Simulation summary

- Mn3Ni2Cu in P-3m1: r²SCAN volume per atom 12.6 Å³ per atom
- Rb₂TeS₂ in Cmc2₁: r²SCAN+rVV10 calculated bandgap energy 1.39 eV
- Ir4BeSi2 in Pnma: PBEsol net magnetization 0.00 μB per atom
- Li₂CaSnS₄ (lithium calcium tin sulfide) in I4̄2m, (001)-oriented surface: r²SCAN+rVV10 ionization potential 5.89 eV
- Zn₂AuInTe₄ (zinc gold indium telluride) in I4̄2m, temperature: 300: r²SCAN maximum directional lattice thermal conductivity at 300 K from the Boltzmann transport equation with r2SCAN 1.14 W/(m·K), isotopically pure average lattice thermal conductivity at 300 K (r2SCAN, BTE) 1.04 W/(m·K), relative weight of four-phonon processes in the scattering of heat-conducting phonons at 300 K (r2SCAN Boltzmann transport) 28.5 %, r2SCAN BTE mean free path Λ50 at 50% thermal conductivity accumulation at 300 K 16.7 nm, r2SCAN phonon thermal conductivity in the a direction at 300 K from Boltzmann transport theory 1.14 W/(m·K), b-axis lattice thermal conductivity at 300 K from the Boltzmann transport equation with r2SCAN 1.14 W/(m·K)
- Tl₂SrTe₂ (thallium strontium telluride) in R3̄m: QSGW with the vertex vertex-corrected QSGW band gap 1.91 eV, Eg^dir (QSGW + vertex) 2.34 eV
- AuGe₅Te₄ in R3̄m: r²SCAN compression modulus 57 GPa
- Sc2Nb2SnC3 in P63/mmc: PBEsol net magnetization 0.00 μB per atom
- ZrBeB in P63/mmc, (10-12) surface: r²SCAN surface energy 2.45 J m-2
- Na₄Li(CN₂)₂(N₃) in I4/mmm: r²SCAN crystal density 2.16 g/cm3, energy relative to competing phases 11 meV per atom, cohesive energy Ec 4.38 eV per atom
- Zn₃WN₄ (zinc tungsten nitride) in P4̄3m: r²SCAN net magnetization 0.00 μB per atom
- (101̄4) La₂GeTe surface in R3̄m: r²SCAN+rVV10 surface energy 0.71 J m-2
- PbSn2Po2Te in I4/mmm, (001) surface: r²SCAN+rVV10 ionization potential 4.24 eV
- GeW₂S₆ in P3̄m1: r²SCAN+rVV10 net magnetization 0.00 μB per atom
- τ-boride Ta₂Co₂₁B₆: r²SCAN formation enthalpy -0.20 eV per atom
- LiMgMn₂GeAs in P4mm: r²SCAN volume per atom 17.4 Å³ per atom